Calculations on IrPtGeSi [Pmn2_1, #31] with r2SCAN (remark: doubtful: it includes the strain energy of another functional's geometry) yield a ΔEf of -0.61 eV per atom.

Calculations on LiBiNb2O6 [P4/mmm, #123] with PBE yield a ΔEf of -2.01 eV per atom.

With SevenNet-0 (machine-learned potential), we obtain for Zr3CN2 [P-3m1, #164] a ΔEf of -1.46 eV per atom.

Calculations on MgCdZnSe3 [P3m1, #156] with PBEsol yield a ΔEf of -0.69 eV per atom.

Calculations on RbLiTaNbO6 [R3m] with MACE-MPA-0 (machine-learned potential) yield a ΔEf of -2.64 eV per atom.

Calculations on ZrRu6Si6 [P6/mmm, #191] with BLYP yield a ΔEf of -0.26 eV per atom.

With MACE-MPA-0 (machine-learned potential), we obtain for Cs2LiScCl6 [R-3m, #166] a ΔEf of -2.19 eV per atom.

With PBEsol+D3, we obtain for Cu2PBr [P3m1, #156] (remark: doubtful: it includes the strain energy of another functional's geometry) a ΔEf of -0.08 eV per atom.